Relaxed structures from a DFT study of Fe on Zn's site at the perfect screw dislocation in ZnSe (F-43m)

They can include metastable forms and reference structures, such as a clean host or a free molecule. Learned potentials proposed many of the starting structures, and made any amorphous part.

The defect in the dipole's cell (FeSe288Zn287, charge +2, net moment 4.3 μB), relaxed in r2SCAN:
576
Lattice="21.2817 -19.6264 2.0022 20.5827 19.6264 -2.0039 0 0 16.0278" pbc="T T T"
Zn 30.059 10.235 -0.946
Se 13.791 9.333 -0.824
Zn 13.803 6.874 -0.701
Se 27.722 9.475 -0.741
Zn 16.11 10.133 -0.661
Se 16.114 12.593 -0.671
Se 20.76 9.391 -0.569
Zn 23.067 10.237 -0.592
Zn 25.378 13.527 -0.622
Se 18.459 6.088 -0.53
Se 25.41 6.191 -0.549
Zn 20.762 6.937 -0.496
Se 23.066 12.691 -0.544
Zn 18.423 13.434 -0.547
Zn 25.404 3.752 -0.383
Se 18.398 15.89 -0.403
Zn 20.702 16.749 -0.363
Se 23.129 2.877 -0.29
Zn 18.481 3.636 -0.346
Se 20.604 19.195 -0.093
Se 20.947 -0.433 0.048
Zn 23.217 0.439 0.033
Se 27.805 -0.375 0.113
Zn 16.344 0.343 0.051
Se 14.083 -0.512 0.153
Zn 21.036 -2.881 0.322
Se 5.657 2.923 0.314
Se 25.713 -3.641 0.418
Zn 14.105 -2.934 0.541
Zn 28.034 -2.846 0.516
Zn 35.903 3.571 0.453
Zn 7.926 3.799 0.589
Se 33.615 2.665 0.692
Se 7.961 6.227 0.716
Se 30.405 -6.934 0.794
Zn 11.805 -6.173 0.915
Se 11.801 -3.734 0.938
Zn 31.246 6.935 0.921
Se 10.294 9.391 0.949
Zn 32.74 -6.206 1.049
Se 32.764 -3.733 1.01
Se 31.23 9.388 1.021
Zn 10.307 6.932 1.055
Se 9.469 -6.937 1.168
Se 28.892 6.237 1.243
Zn 12.624 10.152 1.154
Se 12.675 2.724 1.312
Zn 28.838 3.819 1.341
Se 14.968 6.046 1.335
Zn 26.552 10.28 1.283
Zn 14.939 13.379 1.318
Fe 35.066 -3.009 1.398
Zn 7.103 -2.851 1.433
Se 17.278 9.341 1.359
Se 24.241 9.443 1.405
Zn 19.588 10.183 1.431
Se 26.556 12.731 1.358
Se 4.774 -3.641 1.542
Zn 14.977 3.578 1.521
Se 21.938 6.14 1.518
Zn 17.278 6.882 1.453
Zn 24.237 6.994 1.457
Se 19.585 12.639 1.457
Zn 21.893 13.485 1.471
Se 26.579 2.926 1.632
Se 21.866 15.939 1.621
Se 35.042 -0.697 1.718
Se 19.669 2.83 1.689
Zn 21.957 3.693 1.696
Se 6.888 -0.376 1.823
Zn 37.263 0.314 1.914
Zn 2.3 0.439 1.913
Zn 19.788 0.39 2.028
Se 17.514 -0.474 2.077
Se 24.376 -0.398 2.07
Zn 12.783 0.288 2.06
Zn 26.617 0.508 2.057
Se 20.01 -16.794 2.285
Zn 22.304 -15.931 2.268
Se 22.215 -3.687 2.346
Zn 8.99 0.635 2.256
Zn 4.482 3.747 2.329
Se 22.283 -13.483 2.447
Zn 17.567 -2.921 2.363
Zn 24.515 -2.848 2.386
Se 37.081 2.74 2.414
Zn 17.623 -12.742 2.515
Zn 24.585 -12.632 2.506
Zn 19.93 -9.439 2.536
Se 19.931 -6.984 2.511
Zn 22.235 -6.142 2.495
Se 15.276 -3.763 2.535
Se 15.314 -13.593 2.64
Se 17.623 -10.286 2.61
Se 24.592 -10.18 2.561
Se 26.916 -6.89 2.607
Zn 15.284 -6.209 2.64
Se 29.28 -3.617 2.571
Se 9.139 3.008 2.618
Zn 26.903 -9.347 2.684
Zn 12.976 -9.459 2.817
Zn 29.243 -6.09 2.762
Se 31.832 -0.411 2.824
Zn 32.427 3.598 2.773
Se 12.97 -7.01 2.888
Se 32.407 6.063 2.877
Zn 10.649 -2.856 2.969
Zn 31.602 -2.812 3.012
Se 33.901 -7.016 3.083
Se 11.476 6.085 3.105
Zn 30.058 10.238 3.056
Zn 8.303 -6.092 3.208
Se 10.78 -0.456 3.218
Zn 11.518 3.624 3.221
Se 13.791 9.336 3.185
Se 30.042 2.994 3.309
Zn 13.804 6.877 3.307
Zn 27.713 7.033 3.269
Se 27.723 9.473 3.266
Zn 16.107 10.149 3.345
Se 16.105 12.609 3.337
Se 36.212 -3.769 3.419
Se 8.306 -3.629 3.378
Se 20.76 9.392 3.439
Zn 23.068 10.238 3.416
Zn 25.378 13.527 3.384
Zn 29.869 0.615 3.534
Se 18.459 6.09 3.477
Se 25.412 6.19 3.459
Zn 20.763 6.939 3.512
Se 23.065 12.692 3.463
Zn 18.417 13.44 3.46
Zn 38.539 -2.91 3.612
Zn 3.589 -2.844 3.579
Se 16.189 2.779 3.577
Zn 25.409 3.75 3.628
Se 18.392 15.893 3.604
Zn 20.694 16.748 3.644
Se 23.133 2.877 3.72
Zn 18.481 3.637 3.662
Se 38.438 -0.476 3.9
Se 3.46 -0.394 3.884
Zn 40.723 0.392 3.937
Zn 5.717 0.502 3.876
Se 20.602 19.195 3.912
Zn 23.225 0.438 4.048
Se 20.952 -0.432 4.058
Se 27.807 -0.388 4.099
Zn 16.344 0.344 4.059
Se 23.48 -16.748 4.247
Se 14.083 -0.512 4.16
Zn 18.803 -16.005 4.319
Zn 21.037 -2.881 4.329
Se 5.657 2.923 4.32
Se 18.742 -3.73 4.376
Se 25.719 -3.645 4.418
Se 18.794 -13.551 4.499
Se 25.759 -13.437 4.51
Zn 21.1 -12.692 4.46
Se 21.104 -10.238 4.534
Se 23.416 -6.935 4.509
Zn 18.758 -6.182 4.513
Zn 14.105 -2.933 4.547
Zn 28.044 -2.858 4.511
Zn 35.889 3.557 4.483
Zn 16.454 -9.474 4.627
Zn 23.411 -9.391 4.557
Se 16.454 -7.022 4.632
Zn 25.726 -6.105 4.587
Zn 7.926 3.799 4.596
Zn 14.148 -12.751 4.674
Zn 28.062 -12.602 4.701
Se 28.072 -10.155 4.708
Zn 33.07 0.377 4.735
Se 7.961 6.227 4.722
Se 14.139 -10.297 4.793
Se 30.404 -6.936 4.803
Se 33.521 2.811 4.785
Zn 30.405 -9.398 4.92
Zn 11.804 -6.172 4.92
Se 11.801 -3.734 4.944
Zn 31.244 6.944 4.921
Se 32.756 -3.738 5.015
Se 10.295 9.392 4.955
Se 31.229 9.397 5.023
Zn 32.737 -6.189 5.062
Zn 10.307 6.934 5.062
Se 9.469 -6.935 5.173
Se 28.898 6.227 5.247
Zn 12.624 10.163 5.162
Se 12.676 2.724 5.318
Zn 28.853 3.805 5.349
Se 14.968 6.047 5.342
Zn 26.553 10.28 5.29
Zn 14.937 13.414 5.334
Zn 7.103 -2.852 5.44
Zn 35.035 -2.905 5.449
Se 17.276 9.346 5.362
Se 24.242 9.443 5.412
Zn 19.585 10.187 5.437
Se 26.556 12.731 5.364
Se 4.774 -3.642 5.549
Zn 14.978 3.579 5.528
Se 21.939 6.141 5.525
Zn 17.277 6.887 5.458
Zn 24.239 6.994 5.464
Se 19.581 12.642 5.463
Zn 21.889 13.486 5.478
Se 26.593 2.922 5.641
Se 21.863 15.941 5.627
Se 19.671 2.831 5.696
Zn 21.959 3.694 5.703
Se 6.887 -0.376 5.829
Se 35.043 -0.499 5.868
Zn 2.298 0.439 5.918
Zn 37.301 0.382 5.93
Zn 19.789 0.391 6.036
Se 17.515 -0.472 6.084
Se 24.402 -0.395 6.078
Zn 12.783 0.288 6.066
Zn 26.653 0.505 6.069
Se 20.01 -16.797 6.285
Zn 22.305 -15.933 6.27
Zn 8.989 0.635 6.262
Zn 4.482 3.746 6.335
Se 22.222 -3.684 6.35
Zn 17.569 -2.919 6.369
Zn 24.525 -2.846 6.389
Se 37.121 2.795 6.424
Se 22.282 -13.485 6.452
Zn 17.615 -12.744 6.521
Zn 24.585 -12.634 6.512
Zn 19.93 -9.439 6.541
Se 19.933 -6.983 6.516
Zn 22.238 -6.14 6.5
Se 15.277 -3.761 6.541
Se 15.303 -13.596 6.648
Se 17.622 -10.287 6.615
Se 24.59 -10.182 6.567
Se 26.911 -6.892 6.614
Zn 15.285 -6.206 6.646
Se 29.257 -3.62 6.584
Se 9.138 3.008 6.624
Zn 26.901 -9.349 6.691
Zn 12.976 -9.454 6.821
Zn 29.237 -6.094 6.768
Zn 32.439 3.728 6.844
Se 12.971 -7.006 6.893
Se 31.787 -0.441 6.855
Se 32.403 6.157 6.914
Zn 10.649 -2.856 6.976
Zn 31.603 -2.895 6.986
Se 33.904 -7.01 7.09
Se 11.476 6.085 7.111
Zn 30.059 10.239 7.064
Zn 8.303 -6.092 7.214
Se 10.78 -0.455 7.225
Zn 11.518 3.624 7.227
Se 13.791 9.335 7.19
Se 30.064 3.055 7.35
Zn 13.803 6.878 7.313
Zn 27.718 7.028 7.275
Se 27.726 9.469 7.271
Se 16.106 12.604 7.344
Se 36.217 -3.765 7.434
Se 8.306 -3.629 7.385
Se 20.759 9.394 7.444
Zn 16.107 10.15 7.352
Zn 23.067 10.238 7.422
Zn 25.377 13.527 7.391
Se 18.459 6.091 7.482
Se 25.416 6.188 7.464
Zn 20.762 6.941 7.518
Se 23.064 12.693 7.469
Zn 18.413 13.445 7.468
Zn 38.509 -2.911 7.62
Zn 3.586 -2.844 7.585
Zn 29.909 0.702 7.646
Se 16.189 2.779 7.584
Zn 25.416 3.748 7.635
Se 18.393 15.897 7.609
Se 23.138 2.877 7.725
Zn 18.482 3.638 7.667
Zn 20.691 16.75 7.651
Se 38.452 -0.468 7.906
Se 3.46 -0.393 7.889
Zn 40.73 0.397 7.947
Zn 5.717 0.501 7.882
Se 20.608 19.197 7.92
Zn 33.831 0.312 8.018
Se 20.959 -0.43 8.062
Se 27.849 -0.37 8.117
Zn 16.344 0.345 8.065
Zn 23.233 0.438 8.05
Se 14.083 -0.511 8.167
Se 23.48 -16.748 8.252
Zn 18.838 -15.975 8.323
Zn 21.041 -2.878 8.333
Se 5.657 2.922 8.326
Se 18.746 -3.725 8.381
Se 25.72 -3.636 8.427
Se 18.807 -13.527 8.504
Se 25.759 -13.437 8.516
Zn 21.112 -12.68 8.466
Se 21.109 -10.228 8.541
Se 23.418 -6.929 8.516
Zn 18.763 -6.177 8.518
Zn 28.045 -2.852 8.532
Zn 35.912 3.604 8.487
Zn 16.462 -9.463 8.633
Zn 23.416 -9.385 8.563
Se 16.459 -7.013 8.638
Zn 25.728 -6.098 8.594
Zn 14.105 -2.932 8.554
Zn 7.926 3.798 8.602
Zn 14.162 -12.725 8.685
Zn 28.062 -12.603 8.707
Se 28.072 -10.157 8.714
Se 33.611 2.743 8.706
Se 7.961 6.226 8.728
Se 14.147 -10.274 8.799
Se 30.402 -6.937 8.808
Zn 30.404 -9.397 8.925
Zn 11.805 -6.171 8.927
Se 11.801 -3.732 8.951
Se 32.741 -3.73 9.033
Zn 31.233 6.977 8.962
Se 10.294 9.389 8.961
Se 31.227 9.421 9.044
Zn 32.734 -6.175 9.061
Zn 10.307 6.932 9.068
Se 9.469 -6.933 9.18
Zn 12.623 10.161 9.165
Se 12.675 2.725 9.325
Se 14.968 6.046 9.348
Se 28.892 6.241 9.267
Zn 26.555 10.279 9.295
Zn 14.936 13.404 9.338
Zn 7.102 -2.853 9.447
Zn 35.051 -2.939 9.436
Zn 28.848 3.819 9.392
Se 17.277 9.342 9.368
Se 24.243 9.442 9.417
Zn 19.585 10.187 9.443
Se 26.556 12.731 9.37
Zn 14.977 3.579 9.535
Se 21.94 6.141 9.53
Zn 17.278 6.884 9.465
Zn 24.24 6.993 9.469
Se 19.582 12.643 9.469
Zn 21.89 13.487 9.484
Se 4.772 -3.641 9.556
Se 21.861 15.941 9.635
Se 19.672 2.832 9.701
Se 26.59 2.925 9.653
Zn 21.96 3.693 9.707
Se 6.887 -0.376 9.836
Se 35.058 -0.53 9.904
Zn 2.302 0.441 9.926
Zn 37.309 0.357 9.944
Zn 19.791 0.391 10.039
Se 17.517 -0.471 10.089
Se 24.404 -0.392 10.083
Zn 12.783 0.288 10.073
Zn 26.658 0.505 10.076
Se 20.021 -16.791 10.292
Zn 22.312 -15.929 10.278
Zn 8.989 0.635 10.269
Zn 4.484 3.747 10.343
Se 22.22 -3.682 10.357
Zn 17.571 -2.918 10.375
Zn 24.521 -2.843 10.397
Se 37.129 2.785 10.422
Se 22.286 -13.481 10.458
Zn 17.634 -12.726 10.531
Zn 24.587 -12.633 10.519
Zn 19.936 -9.431 10.549
Se 19.935 -6.977 10.524
Zn 22.24 -6.136 10.508
Se 15.279 -3.758 10.548
Se 17.629 -10.273 10.623
Se 24.59 -10.182 10.574
Se 26.906 -6.896 10.621
Se 29.244 -3.631 10.596
Se 9.137 3.008 10.632
Se 15.322 -13.564 10.656
Zn 26.9 -9.351 10.697
Zn 15.288 -6.203 10.653
Zn 12.98 -9.447 10.832
Zn 29.231 -6.098 10.771
Se 31.723 -0.45 10.765
Zn 32.454 3.643 10.803
Se 12.973 -7 10.902
Se 32.412 6.096 10.9
Zn 10.649 -2.856 10.983
Zn 31.577 -2.847 11.005
Se 33.901 -7.013 11.091
Se 11.476 6.084 11.118
Zn 30.057 10.246 11.084
Zn 8.303 -6.093 11.222
Se 10.78 -0.455 11.232
Zn 11.518 3.624 11.235
Se 13.79 9.334 11.196
Zn 13.803 6.876 11.32
Zn 27.711 7.038 11.29
Se 27.723 9.477 11.282
Se 16.113 12.594 11.347
Se 8.306 -3.629 11.391
Se 30.07 3.014 11.357
Se 20.76 9.392 11.449
Zn 16.109 10.137 11.358
Zn 23.068 10.237 11.427
Zn 25.378 13.527 11.396
Se 36.218 -3.777 11.452
Se 18.459 6.089 11.488
Se 25.412 6.19 11.473
Zn 20.762 6.939 11.523
Se 23.066 12.692 11.474
Zn 18.418 13.439 11.476
Zn 38.509 -2.916 11.623
Zn 3.585 -2.844 11.593
Se 16.188 2.778 11.59
Zn 25.412 3.749 11.645
Se 18.388 15.893 11.62
Zn 29.915 0.643 11.695
Se 23.134 2.877 11.732
Zn 18.481 3.636 11.673
Zn 20.691 16.749 11.66
Se 38.465 -0.475 11.921
Se 3.461 -0.392 11.898
Zn 33.708 0.303 11.95
Zn 5.718 0.502 11.89
Se 20.611 19.195 11.93
Zn 40.738 0.398 11.955
Se 20.956 -0.431 12.068
Se 27.82 -0.375 12.137
Zn 16.344 0.344 12.071
Zn 23.23 0.438 12.053
Se 14.082 -0.511 12.173
Se 23.484 -16.747 12.261
Zn 18.84 -15.977 12.329
Zn 21.04 -2.878 12.341
Se 5.656 2.923 12.335
Se 18.745 -3.726 12.389
Se 25.707 -3.642 12.436
Se 18.812 -13.528 12.513
Se 25.76 -13.437 12.523
Zn 21.115 -12.68 12.473
Se 21.11 -10.228 12.549
Se 23.416 -6.931 12.524
Zn 18.762 -6.178 12.527
Zn 28.027 -2.849 12.53
Zn 35.916 3.588 12.476
Zn 16.46 -9.465 12.642
Zn 23.416 -9.386 12.571
Se 16.457 -7.014 12.646
Zn 25.725 -6.102 12.601
Zn 14.105 -2.932 12.561
Zn 7.926 3.799 12.61
Zn 14.157 -12.732 12.693
Zn 28.063 -12.604 12.714
Se 28.071 -10.159 12.721
Se 33.612 2.726 12.702
Se 7.96 6.227 12.737
Se 14.144 -10.281 12.808
Se 30.399 -6.943 12.813
Zn 30.403 -9.402 12.93
Zn 11.806 -6.17 12.936
Se 11.801 -3.732 12.959
Se 32.734 -3.743 13.036
Zn 31.247 6.938 12.952
Se 10.294 9.39 12.969
Se 31.231 9.392 13.046
Zn 32.73 -6.186 13.059
Zn 10.307 6.931 13.076
Se 9.469 -6.929 13.192
Zn 12.623 10.154 13.173
Se 12.675 2.724 13.332
Se 28.895 6.236 13.269
Zn 26.551 10.283 13.305
Zn 14.941 13.362 13.339
Zn 35.025 -2.921 13.413
Zn 28.856 3.814 13.378
Se 14.968 6.045 13.355
Se 17.279 9.338 13.377
Se 24.24 9.443 13.425
Se 26.555 12.734 13.378
Zn 7.103 -2.853 13.453
Zn 14.977 3.577 13.542
Se 21.937 6.14 13.537
Zn 17.279 6.88 13.472
Zn 24.236 6.994 13.476
Zn 19.588 10.182 13.45
Se 19.586 12.638 13.476
Zn 21.894 13.484 13.491
Se 4.774 -3.642 13.562
Se 21.866 15.939 13.641
Se 19.668 2.83 13.708
Se 26.591 2.927 13.659
Zn 21.955 3.693 13.713
Se 35.021 -0.518 13.83
Se 6.887 -0.376 13.844
Zn 2.304 0.441 13.934
Zn 37.283 0.351 13.932
Zn 19.788 0.39 14.044
Se 17.514 -0.473 14.096
Se 24.387 -0.395 14.093
Zn 12.783 0.288 14.081
Zn 26.634 0.508 14.082
Se 20.022 -16.791 14.301
Zn 22.313 -15.929 14.286
Zn 8.989 0.635 14.277
Se 22.217 -3.684 14.367
Zn 17.569 -2.92 14.383
Zn 24.517 -2.844 14.408
Se 37.121 2.777 14.426
Zn 4.482 3.747 14.352
Se 22.287 -13.482 14.467
Zn 17.63 -12.732 14.536
Zn 24.588 -12.633 14.527
Se 19.933 -6.98 14.532
Zn 22.238 -6.138 14.516
Se 17.627 -10.277 14.63
Se 24.589 -10.182 14.582
Zn 19.934 -9.434 14.556
Se 26.904 -6.899 14.629
Se 15.277 -3.762 14.556
Se 29.229 -3.64 14.601
Se 9.138 3.008 14.639
Se 15.321 -13.576 14.66
Zn 26.9 -9.353 14.704
Zn 15.285 -6.207 14.661
Zn 12.976 -9.454 14.84
Zn 29.229 -6.106 14.775
Se 31.698 -0.464 14.802
Zn 32.47 3.611 14.811
Se 12.971 -7.007 14.91
Se 32.416 6.07 14.907
Zn 10.649 -2.856 14.991
Zn 31.55 -2.856 14.975
Se 33.9 -7.015 15.097
Se 11.476 6.084 15.126
Zn 8.302 -6.09 15.233
Se 10.78 -0.455 15.24
Zn 11.518 3.623 15.242
Zn 27.711 7.035 15.289
Se 36.22 -3.793 15.444
Se 8.306 -3.627 15.4
Se 30.07 3.022 15.355
Zn 38.535 -2.902 15.637
Zn 3.589 -2.844 15.598
Se 16.188 2.778 15.598
Zn 29.88 0.662 15.672
Se 38.454 -0.469 15.914
Se 3.462 -0.394 15.906
Zn 33.727 0.25 15.92
Zn 5.718 0.502 15.897
Zn 40.734 0.399 15.958
Se 23.481 -16.747 16.271
Zn 18.833 -15.984 16.335
Se 18.741 -3.729 16.397
Se 18.807 -13.534 16.519
Se 25.76 -13.436 16.532
Zn 21.111 -12.683 16.48
Se 23.417 -6.932 16.532
Zn 18.759 -6.182 16.534
Se 21.108 -10.23 16.556
Zn 16.457 -9.471 16.649
Zn 23.415 -9.387 16.579
Zn 25.726 -6.101 16.609
Zn 14.157 -12.745 16.697
Zn 28.063 -12.601 16.722
Se 28.074 -10.155 16.729
Se 16.455 -7.02 16.654
Se 14.142 -10.292 16.815
Zn 30.408 -9.4 16.94
